Calculated properties

| Formula | Symmetry | Case | Functional | Result | lab value |
|---|---|---|---|---|---|
| VAl2 | Fddd | Ge at the Al position (next to 8 Al and 4 V), 1 of 32 replaced | DFT-r2SCAN | a 5.397 Å; lattice parameter b 5.397 Å; lattice parameter c 23.70 Å; ⟨d⟩ from the doped site to its 12 NNs 2.719 Å; relative change in volume per atom 0.033 % | - |
| Mg5Zn3O8 | R-3m | Cd substituting for Zn (site 1 of 2), 11.1% Cd | DFT-HSE06 | a 3.005 Å; lattice parameter c 58.99 Å; ⟨d⟩ from the doped site to its 6 NNs 2.254 Å; relative change in volume per atom 1.544 % | - |
| AgP2BiS6 | P-1 | As at the S position (site 2 of 6), 1 of 24 replaced | DFT-r2SCAN | a 6.497 Å; lattice parameter b 7.400 Å; lattice parameter c 9.818 Å; mean shortest interatomic distance from the doping site 2.285 Å; relative change in volume per atom 1.453 % | - |
| V6AlSn | Pm-3 | Ga at the Al position, 1 of 4 replaced | DFT-r2SCAN | a 4.858 Å; ⟨d⟩ from the doped site to its 12 NNs 2.679 Å; relative change in volume per atom -0.172 % | - |
| γ-ZrH | - | Hf at the Zr position, 6.25% Hf doping | DFT-r2SCAN | a 3.243 Å; lattice parameter c 4.964 Å; ⟨d⟩ from the doped site to its 4 NNs 2.016 Å; relative change in volume per atom -0.503 % | - |
| scheelite LuVO4 | - | - | DFT-HSE06 | a 4.970 Å; lattice parameter c 11.05 Å; theoretical density 7.053 g/cc; avg. NN distance rNN 1.810 Å; minimum atomic pair distance r_min 1.710 Å | LuVO4 (zircon type, I41/amd): density = 6.23 g/cm³ |
| Mg2LaPd2 | I4/mmm | - | DFT-r2SCAN | a 4.166 Å; lattice parameter c 12.38 Å; theoretical density 6.187 g/cc; avg. NN distance rNN 2.817 Å; minimum atomic pair distance r_min 2.710 Å | - |
| Cu2PdCo4Ni | P4/mmm | - | DFT-r2SCAN | a 3.496 Å; lattice parameter c 7.582 Å; theoretical density 9.462 g/cc; avg. NN distance rNN 2.472 Å; mean bond length at the Ni site for 12-fold coordination 2.504 Å | - |
| ordered Mg0.75Hg0.25Se | Pmn21 | Zn at the Hg position, 1 of 4 replaced | DFT-HSE06 | a 8.468 Å; lattice parameter b 7.335 Å; lattice parameter c 6.882 Å; ⟨d⟩ from the doped site to its 4 NNs 2.499 Å; relative change in volume per atom -1.441 % | - |
| MgPt7Sb2P2 | C2/m | Bi substituting for Sb, 1 in 8 | DFT-r2SCAN | a 5.498 Å; lattice parameter b 5.497 Å; lattice parameter c 14.80 Å; ⟨d⟩ from the doped site to its 5 NNs 2.837 Å; relative change in volume per atom 0.393 % | - |
| Pt4Ni3Ga | C2/m | - | DFT-PBEsol | a 5.436 Å; lattice parameter b 5.436 Å; lattice parameter c 7.638 Å | - |
| ordered Cd0.4Zn0.6S | Cm | - | DFT-r2SCAN | a 13.12 Å; lattice parameter b 3.923 Å; lattice parameter c 9.674 Å | - |
| In3Ga3As2Sb4 | Cm | - | DFT-r2SCAN | a 14.45 Å; lattice parameter b 4.377 Å; lattice parameter c 12.44 Å; lattice angle β of the conventional cell 115.0 ° | - |
| Ca4Te3Se | Pm-3m | - | DFT-HSE06 | a 6.282 Å | - |
| NaBe4As3 | P4/mmm | Hg substituting for Na, 1 in 8 | DFT-r2SCAN | a 3.712 Å; lattice parameter c 9.657 Å; ⟨d⟩ from the doped site to its 8 NNs 3.355 Å; relative change in volume per atom 1.729 % | - |
| γ-TiCu | P4/nmm | Li substituting for Cu, 25% Li | DFT-r2SCAN | a 3.087 Å; lattice parameter c 6.006 Å; ⟨d⟩ from the doped site to its 9 NNs 2.617 Å; relative change in volume per atom 1.448 % | - |